First-principles data

When AlLaO3 in P63/mmc is calculated with PBE, the ΔE (vs. Pm-3m phase) is 212.9 meV per atom.

When Ni3Fe in Pmmn is calculated with EAM (force field), the ΔE (vs. Pm-3m phase) is 77.01 meV per atom.

We ran optB88-vdW+U on cubic PbTiO3 in Pm-3m (started as Pmmm) and found that its ΔE (vs. Pm-3m phase) is 0.00 meV per atom.

When PbSe in Cmcm is calculated with r2SCAN (remark: doubtful: it includes the strain energy of another functional's geometry), the ΔE (vs. Pm-3m phase) is -224.5 meV per atom.

We ran SevenNet-l3i5 (machine-learned potential) on tetragonal SrHfO3 in I4/mcm and found that its ΔE (vs. Pm-3m phase) is -25.90 meV per atom.

We ran RPBE on ZrSnO3 in Pm-3m (Pmmm prior to relaxation) and found that its ΔE (vs. Pm-3m phase) is 0.01 meV per atom.

When LaGaO3 in Imma is calculated with PBE, the ΔE (vs. Pm-3m phase) is -60.75 meV per atom.

When tetragonal TiBaO3 is calculated with PBEsol, the ΔE (vs. Pm-3m phase) is -3.64 meV per atom.

We ran MACE-MPA-0 (machine-learned potential) on ReO3 in P6322 and found that its ΔE (vs. Pm-3m phase) is 118.5 meV per atom.

We ran PBE on Sb in R-3m (initially P21/m) (remark: doubtful: it includes the strain energy of another functional's geometry) and found that its ΔE (vs. Pm-3m phase) is 9.45 meV per atom.

When rhombohedral ZrPbO3 in R3m is calculated with r2SCAN, the ΔE (vs. Pm-3m phase) is -54.14 meV per atom.

We ran r2SCAN on HfPbO3 in Amm2 (remark: doubtful: it includes the strain energy of another functional's geometry) and found that its ΔE (vs. Pm-3m phase) is -35.98 meV per atom.

When rhombohedral NbKO3 is calculated with r2SCAN (remark: doubtful: it includes the strain energy of another functional's geometry), the ΔE (vs. Pm-3m phase) is -14.80 meV per atom.

We ran AM05 on YAP (AlYO3) (remark: doubtful: it includes the strain energy of another functional's geometry) and found that its ΔE (vs. Pm-3m phase) is -131.7 meV per atom.

When wurtzite GaSb (initial space group Cmc21) is calculated with PBEsol, the ΔE (vs. Pm-3m phase) is -220.7 meV per atom.

We ran r2SCAN+D3(BJ) on PbCsF3 in Amm2 (remark: doubtful: it includes the strain energy of another functional's geometry) and found that its ΔE (vs. Pm-3m phase) is -3.83 meV per atom.

We ran PBE on NbLiO3 in Pna21 (remark: doubtful: it includes the strain energy of another functional's geometry) and found that its ΔE (vs. Pm-3m phase) is -135.3 meV per atom.

We ran r2SCAN on YF3 in R-3c (remark: doubtful: it includes the strain energy of another functional's geometry) and found that its ΔE (vs. Pm-3m phase) is 0.20 meV per atom.

When simple cubic Sn (initially R-3m) is calculated with GFN1-xTB (tight binding), the ΔE (vs. Pm-3m phase) is -16.76 meV per atom.

We ran r2SCAN on HgCsBr3 in P63mc (remark: doubtful: it includes the strain energy of another functional's geometry) and found that its ΔE (vs. Pm-3m phase) is -1.35 meV per atom.

We ran LAK on ZrSrO3 in Amm2 and found that its ΔE (vs. Pm-3m phase) is -1.89 meV per atom.

When PbCsCl3 in Amm2 is calculated with optB86b-vdW (remark: doubtful: it includes the strain energy of another functional's geometry), the ΔE (vs. Pm-3m phase) is -14.23 meV per atom.

When FePd3 in Pmmn is calculated with vdW-DF (remark: doubtful: it includes the strain energy of another functional's geometry), the ΔE (vs. Pm-3m phase) is -0.32 meV per atom.

When T1-phase NbNaO3 is calculated with PBE (remark: doubtful: it includes the strain energy of another functional's geometry), the ΔE (vs. Pm-3m phase) is -11.30 meV per atom.

When AgNbO3 in P4/mbm is calculated with SCAN (remark: doubtful: it includes the strain energy of another functional's geometry), the ΔE (vs. Pm-3m phase) is -26.51 meV per atom.

When WInO3 in Pm-3m (initially R3c) is calculated with PET-OMat-S (machine-learned potential), the ΔE (vs. Pm-3m phase) is -0.63 meV per atom.

We ran PBEsol on In in Im-3m (remark: doubtful) and found that its ΔE (vs. Pm-3m phase) is -81.05 meV per atom.

When BiGaO3 in R3c is calculated with SevenNet-l3i5 (machine-learned potential), the ΔE (vs. Pm-3m phase) is -186.2 meV per atom.

We ran PBE on cubic BaSnO3 in Pm-3m (started as Pmmm) and found that its ΔE (vs. Pm-3m phase) is 0.00 meV per atom.

We ran PBE+D4 on S in P3221 and found that its ΔE (vs. Pm-3m phase) is -422.2 meV per atom.

When PbCsI3 in Amm2 is calculated with MACE-MPA-0 (machine-learned potential), the ΔE (vs. Pm-3m phase) is -18.70 meV per atom.

When Ru3Ta in R-3m is calculated with SCAN (remark: doubtful: it includes the strain energy of another functional's geometry), the ΔE (vs. Pm-3m phase) is 1.42 meV per atom.